Calculations on WO(P2O7) in Pnma with r2SCAN+rVV10 yield a formation energy relative to the convex hull of 14 meV per atom, a cohesive energy per atom of 5.76 eV/atom, a mass density of 4.43 g/cm³ and a formation energy with SOC of -2.274 eV/atom.